Calculated properties

| Compound | Symmetry | Functional | Formation energy from the elements [eV/atom] |
|---|---|---|---|
| PbSb2O6-type calcium metaantimonate | P-31m | r2SCAN+rVV10 | -2.13 |
| double perovskite lanthanum magnesium titanate | - | r2SCAN+U | -3.62 |
| Ba2 Cu1 F6 | Cmce | r2SCAN+U | -3.46 |
| Cu3 P1 S1 Se3 | Cm | hybrid DFT (HSE06) | -0.29 |